Task: estimate the ωB97M-V//ωB97X-D3(BJ) result for gaseous Ni(EtCp)F (name: (ethylcyclopentadienyl)fluoronickel).
Answer: anion relaxation energy (E<sub>relaxed</sub> − E<sub>neutral</sub> geometry) -0.19 eV

Q: What does ωB97M-V//ωB97X-D3(BJ) give for the gas-phase electron-impact dissociative ionization GeF<sub>2</sub>Cl + e⁻ → F⁺ + GeFCl + 2e⁻ (remark: not checked against measurements)?
A: The thermodynamic threshold (T = 0 K) is 20.40 eV.

Task: estimate the r²SCAN+rVV10 result for HfCl<sub>4</sub> on substrate-free graphene (associative (non-dissociative) adsorption at 0.77 nm⁻²) (remark: not checked against measurements).
Answer: adsorption energy (negative if bound) -0.43 eV

Q: What does PBEsol on HSE06 geometries give for F<sub>O</sub>-Vac<sub>O</sub> in alpha-Al<sub>2</sub>O<sub>3</sub> (R-3c) (charge 0, spin 1/2, about C1 symmetry, nucleus: Al with 5 O at 1.88 to 2.01 Å, 2.71 Å from the atom with the most spin)?
A: The ²⁷Al quadrupolar coupling constant is -5.58 MHz and the Voronoi atomic spin population ρ is 0.173 electrons.

Task: estimate the ωB97X-D3(BJ) result for the transition state of the gas-phase reaction Hf(MeCp)2(CH3)2 + SiH3NHSiH3 → Hf(N(SiH3)2)(MeCp)(CH3)2 + MeCpH (singlet path; second reactant: a molecular model of an imide bridge; surface modeled: silicon nitride; MeCpH: 1-methylcyclopentadiene).
Answer: bond-forming H···C distance 1.35 Å and Mayer bond order (MBO) of the H–C bond being formed 0.55

Q: What does optB88-vdW//r²SCAN+rVV10 give for the reaction [C5H6O2]H* + HfCp(NMe2)3 → [C5H6O2]Hf(C5H5)(NMe2)2* + HNMe2 (HfCp(NMe2)3 = (cyclopentadienyl)tris(dimethylamido)hafnium) at a full inhibitor layer of acetylacetone (enol) (bound by Hacac → C5H7O2* + ½ H2; 2.5 per nm²), less one molecule per cell, on bare Ru(0001) (1.57 nm² cell) (remark: not checked against measurements)?
A: The apparent activation energy relative to the separated reactants is -1.01 eV, the E<sub>TS</sub> − E<sub>IS</sub>, with the adsorbed state as initial state (IS) is 0.24 eV, the reaction energy to the adsorbed products, relative to the separated reactants is -1.53 eV and the energy of the separated products relative to the separated reactants is -0.98 eV.

Q: What does PBEsol ΔSCF on HSE06 geometries give for a Hf atom (bonded to 6 O at 1.95 to 2.39 Å and 1 H at 1.97 Å; bonded to the added H; 1.4 Å into the orthorhombic Hf0.5Zr0.5O2 from the interface) at interstitial H (charge -1; 1.1 Å into the orthorhombic Hf0.5Zr0.5O2 from the interface) in a stack of o-Hf<sub>0.5</sub>Zr<sub>0.5</sub>O<sub>2</sub>(100) on a-SiO<sub>2</sub> (remark: atoms' shifts narrowly missed their lab check; one small model of the interface; the alloy is an ordered stand-in; the frozen core made Hf's shifts 21% too large in test molecules)?
A: The core-level Hf 4f binding-energy shift (relative to the mean line inside the orthorhombic Hf0.5Zr0.5O2 without the defect) is -0.43 eV, the initial-state part of the Hf 4f shift (relative to the mean line inside the orthorhombic Hf0.5Zr0.5O2 without the defect) is -0.44 eV and the total minus initial-state Hf 4f binding-energy shift, both referenced to the average inside orthorhombic Hf<sub>0.5</sub>Zr<sub>0.5</sub>O<sub>2</sub> without the defect is 0.01 eV.

Task: estimate the r²SCAN+rVV10 result for the etch step (*N)3Si(NH2) + H2O(g) → (*N)3Si(OH) + NH3(g) (H2O replacing NH2) on amorphous Si3N4 with 4.3 NH2 and 4.3 NH per nm² (at the Si that starts bonded to N at 1.72, N at 1.75, N at 1.77 and N at 1.77 Å, whose 1.72 Å bond breaks, 1.16 nm² cell) (remark: its edge-sharing tetrahedra may be unusually reactive; one patch of a glass that a learned potential made; one site of one small amorphous model; the surface is metastable, as it has a lower form).
Answer: new Si-O bond length in the product 1.65 Å

Q: What does r²SCAN give for Ga<sub>Hf</sub>-H<sub>i</sub> in HfZrO<sub>4</sub> (Pc) (polar orthorhombic phase, Hf and Zr in alternate (001) planes, charge 0, C1 symmetry, local vibrational mode: the 2nd highest of 2, a bend or wag of H across its bond to O)?
A: The harmonic wavenumber is 1102 cm⁻¹, the harmonic frequency with the defect's H replaced by D is 803 cm⁻¹ and the harmonic wavenumber after ¹⁶O → ¹⁸O isotopic substitution of one oxygen atom 0.98 Å from the defect's hydrogen is 1101 cm⁻¹.

Q: What does RPBE ΔSCF on r²SCAN+rVV10 geometries give for a Cl atom (bonded to Mo) of intact adsorbed MoO2Cl2 on adsorbate-free CoSi<sub>2</sub>(111) cut to expose an intact Si-Co-Si sandwich layer (surface coverage 0.91 nm⁻²) (remark: its lab check passed, but had no case like this; partly dissociated, with a bond stretched by over 18%)?
A: The Cl 2p3/2 core-electron binding energy (CEBE) from E<sub>F</sub> on a scale anchored to one measured line is 197.31 eV.

Task: estimate the r²SCAN result for an In atom (neighbours O at 2.10, 2.17, 2.21, 2.21, 2.25 and 2.28 Å; nearest metal Zn at 3.01 Å) in a-InGaZnO (In:Ga:Zn = 1:1:2) (non-defective cell, melt-quench realization 6) (remark: not checked against measurements; a learned potential made the glass).
Answer: initial-state chemical shift of the In 1s binding energy from its mean in the defect-free film 0.00 eV

Task: estimate the r²SCAN result for the 11 O atoms (those within 4 Å of the defect) at an O vacancy (charge 0; the missing O was bonded to 4 Ga; nearest metals Ga at 1.3 Å, Ga at 1.6 Å, Ga at 2.3 Å, Ga at 2.3 Å and Ga at 3.4 Å) in amorphous In-Ga-O with In:Ga = 1:5 (remark: not checked against measurements; a learned potential made the glass).
Answer: mean O 1s binding energy shift in the initial-state approximation, relative to the same atoms without the defect 0.18 eV

Q: What does r²SCAN give for interstitial H in non-crystalline Ga-Zn oxide of metal ratio Ga:Zn = 1:5 (charge state -1, H forms a hydroxyl on an O with three Zn neighbours (1.97, 2.05, 2.06 Å), nearest other O 2.1 Å from H) (remark: a learned potential made the glass; this method's wavenumbers just missed their lab check)?
A: The ν_O-H (harmonic) is 3481 cm⁻¹, the interatomic distance of the O–H bond is 0.980 Å and the net atomic charge of H from Bader analysis is 0.62 e.

Task: estimate the r²SCAN+rVV10 result for the band of the rock of CH3 bonded to C (mixed with the C-C stretch of CH3 bonded to C; rock of CH3 bonded to N; the 2nd highest in wavenumber of 4 such; 5 modes per cell) at the reacting site after the step Hf(NEtMe)4 → Hf(NEtMe)3* + NEtMe* on pristine Si(100) in the p(2×2) asymmetric-dimer structure (lateral cell size 1.2 nm²) (remark: not checked against measurements; this method's intensities are noisy on Si and Ge, and weak ones by twofold or more; the product may have lower forms).
Answer: IR intensity per cell from the dynamic dipole normal to the surface 6.2 km/mol

Task: estimate the DD-PBE0 on HSE06 geometries result for a Vac<sub>Ge</sub> center in rutile GeO<sub>2</sub> (P4<sub>2</sub>/mnm) (charge -2, spin 1, about Ci symmetry, nucleus: Ge with 6 O at 1.87 to 1.94 Å, 3.27 Å from the atom with the most spin, mean of 2 alike).
Answer: e²qQ/h of ⁷³Ge 17.6 MHz and Voronoi atomic spin population ρ -0.001 electrons

Q: What does LAK on r²SCAN geometries give for an O atom (bonded to 2 In and 2 Zn; 3.35 Å from the defect) at an O vacancy (charge 0; the missing O was bonded to 2 In and 2 Zn; nearest metals Zn at 1.7 Å, Zn at 1.8 Å, In at 2.4 Å, In at 2.7 Å and Zn at 2.7 Å) in a-InGaZnO (In:Ga:Zn = 5:1:3) (remark: such values missed their lab check; a learned potential made the glass)?
A: The nuclear quadrupole coupling constant C_Q of ¹⁷O is -2.42 MHz.

Q: What does scalar-relativistic Hartree-Fock give for a two-atom system of uncharged S and Cs in free space (state: lowest found, energy reference: free atoms) (remark: not checked against measurements)?
A: The pair interaction energy at an interatomic distance of 0.6 Å is 941.0 eV, the pair interaction energy at an interatomic distance of 0.7 Å is 572.2 eV, the pair interaction energy at an interatomic distance of 0.8 Å is 369.2 eV, the pair interaction energy at an interatomic distance of 0.9 Å is 251.1 eV, the pair interaction energy at an interatomic distance of 1 Å is 174.6 eV and the pair interaction energy at an interatomic distance of 1.1 Å is 121.9 eV.

Task: estimate the r²SCAN result for an O atom (bonded to 1 In and 2 Ga; 3.64 Å from the defect) at an O vacancy holding two H (charge +2; as one H on metal and a hydroxyl; the missing O was bonded to 3 Zn; nearest metals Zn at 1.8 Å, Zn at 2.2 Å, Zn at 2.5 Å, Zn at 3.2 Å and In at 3.7 Å) in melt-quenched amorphous InGaZnO<sub>4</sub> (quench rate 270 K/ps) (remark: not checked against measurements; a learned potential made the glass; without the cell's charged background, about 0.2 eV higher per unit of positive charge; with the core hole its sign may differ).
Answer: initial-state chemical shift of the O 1s binding energy from its mean in the defect-free film -0.20 eV and ΔE<sub>B</sub>(O 1s, initial state) with respect to the same site in the defect-free cell 0.13 eV

Q: What does r²SCAN-D4/SMD//B3LYP-D4 give for the aqueous Si(GeH<sub>3</sub>)<sub>2</sub>(OH)-GeH<sub>3</sub> + F⁻ reaction (Si–Ge cleavage, SiGe cluster model) (with 3 extra explicit water molecules and 1 M etchant, via an associative route) (remark: this method missed its lab check; no saddle was found, so a constrained structure stands in for it)?
A: The Gibbs free energy of TS2 (Si–Ge bond cleavage) relative to the separated reactants at 25 °C is 43.0 kJ mol⁻¹.

Q: What does r²SCAN + a Boltzmann size-effect model give for Li<sub>2</sub>AgIn (F-43m) ((001) single crystal, transport along [110], fully diffuse surface scattering (p = 0)) (remark: not checked against measurements; its bulk resistivity comes from a calculation that missed its lab check)?
A: The resistivity at 295 K for a film thickness of 5 nm is 17.6 uOhm cm, the resistivity at 295 K for a film thickness of 10 nm is 13.0 uOhm cm and the resistivity at 295 K for a film thickness of 20 nm is 10.4 uOhm cm.

Task: estimate the ωB97M-V/SMD//B3LYP-D4 with no outer waters result for aqueous-phase [WO<sub>2</sub>F<sub>2</sub>(OH)(H<sub>2</sub>O)]− (S = 0 state in a distorted octahedral environment).
Answer: IAO partial charge of W 2.13 e, average IAO charge per F ligand -0.63 e, mean IAO partial charge per oxo oxygen -0.76 e, intrinsic atomic orbital (IAO) charge of the hydroxo ligand -0.46 e, net charge of the inner-sphere water molecule in the intrinsic atomic orbital basis 0.11 e and most positive IAO partial charge among the hydrogen atoms 0.431 e

Q: What does r²SCAN + Boltzmann transport with electron-phonon scattering give for NiAs-type CuSn (P63/mmc) (remark: this method missed its lab check)?
A: The electron-phonon resistivity at 295 K along [100] is 5.36 uOhm cm, the electron-phonon resistivity at 295 K along [001] is 7.14 uOhm cm, the phonon-limited ρ (295 K, from direction-averaged σ) is 5.85 uOhm cm and the carrier mean free path of the electrons at 295 K, as the ρλ product over the electron-phonon resistivity is 15.6 nm.

Q: What does r²SCAN give for an O atom (bonded to 2 In and 2 Ga; 2.94 Å from the defect) at interstitial H (charge -1; as H on metal; nearest metals Zn at 1.8 Å, In at 1.9 Å, Zn at 2.5 Å, In at 2.7 Å and Ga at 3.3 Å) in a-InGaZnO (In:Ga:Zn = 3:1:2) (remark: not checked against measurements; a learned potential made the glass; usually not the lowest form at this charge; includes a lasting rearrangement of the glass; without the cell's charged background, about 0.2 eV higher per unit of positive charge; with the core hole its sign may differ)?
A: The initial-state chemical shift of the O 1s binding energy from its mean in the defect-free film is -0.12 eV and the ΔE<sub>B</sub>(O 1s, initial state) with respect to the same site in the defect-free cell is -0.23 eV.

Task: estimate the rev-vdW-DF2 result for the Si adatom defect in free-standing monolayer MoTe<sub>2</sub> (2H phase) (remark: the same atoms are lower as another defect; not checked against measurements).
Answer: formation energy when neutral (from diamond-structure Si) 3.26 eV